We ran rev-vdW-DF2 on CH3N(C)CH2C(CH2)O adsorbed on the Ni (111) facet and found that its minimum adsorbate–surface C–Ni distance is 1.84 Å, its minimum adsorbate–surface O–Ni distance is 1.94 Å, its max. C-N bond length (adsorbate) is 1.47 Å, its largest C-C bond length inside the adsorbate is 1.53 Å and its carbon–oxygen bond length in the adsorbate is 1.32 Å. We ran rev-vdW-DF2 on CHCCHCC adsorbed on Al/Ni-terminated NiAl(110) and found that its minimum adsorbate–surface C–Ni distance is 1.89 Å, its minimum adsorbate–surface C–Al distance is 2.04 Å, its largest C-C bond length inside the adsorbate is 1.42 Å and its carbon–hydrogen bond length in the adsorbate is 1.10 Å.